We ran r²SCAN on CsPt2In (I-42d) and found that its volume per atom is 29.8 Å³ per atom.

When tetragonal SrCaCd (No. 127) is calculated with r²SCAN, the theoretical density is 3.53 g cm⁻³, the energy relative to the most stable decomposition products is 22 meV atom⁻¹, the E_coh per atom is 1.88 eV/atom and the total DOS at the Fermi energy is 0.76 per eV per atom.

We ran r²SCAN on tetragonal ZnMoO4 (No. 82) and found that its theoretical smallest valence-to-conduction band separation at the same k-point is 4.86 eV. Experiment gives ZnMoO4 (wolframite, P2/c) a band gap of 3.22 eV.

We ran r²SCAN on rhombohedral Fe3Ge4As3 (No. 166) and found that its theoretical density is 7.84 g cm⁻³, its energy relative to the most stable decomposition products is 197 meV atom⁻¹, its E_coh per atom is 3.69 eV/atom and its total DOS at the Fermi energy is 0.06 per eV per atom.

We ran r²SCAN on K4P2O7 (R3m) and found that its volume per atom is 17.6 Å³ per atom.

When Ga2HfTe4 (P3m1) is calculated with r²SCAN+D4, the volume per atom is 31.4 Å³ per atom.

We ran r²SCAN+rVV10 on KNi2F8 (P-1) (remark: the magnetic order is undecided) and found that its largest local moment is 0.82 μB, its μ0M is 0.08 T and its ferromagnetic stabilization energy relative to the lowest competing magnetic order is 0.0 meV per magnetic atom.

We ran r²SCAN on hexagonal KBaTl4 (No. 187) and found that its volume per atom is 34.1 Å³ per atom.

When cubic ZrMnCoPt (No. 216) is calculated with r²SCAN, the theoretical density is 10.43 g cm⁻³, the E_coh per atom is 5.44 eV/atom and the total DOS at the Fermi energy is 0.34 per eV per atom.

When orthorhombic Cu3MnO4 (No. 58) is calculated with r²SCAN, the formation energy from the elements is -1.16 eV/atom.

When tetragonal RbAgNi4Se4 (No. 123) is calculated with r²SCAN+rVV10, the volume per atom is 18.9 Å³ per atom.

We ran r²SCAN on orthorhombic MgSiAs2 (No. 26) and found that its volume per atom is 23.5 Å³ per atom.

When monoclinic PdCrCl6 (No. 13) is calculated with r²SCAN+U, the formation energy from the elements is -0.99 eV/atom.

When β-MnO2 is calculated with r²SCANh, the theoretical smallest valence-to-conduction band separation at the same k-point is 1.95 eV and the theoretical density is 5.30 g cm⁻³. In experiments on it, the band gap is 0.25 eV (pyrolusite) and the density is 5 g/cm³ (pyrolusite).

When tetragonal CaCr4Al8 (No. 139) is calculated with r²SCAN, the theoretical bandgap is 0.00 eV.

When hexagonal GdHg5 (No. 182) is calculated with r²SCAN, the formation energy from the elements is -0.21 eV/atom.